{"formula": "LuScTa2O8", "sg": "Cm", "xc": "PW91", "cell volume per atom [A^3/atom]": 14.5}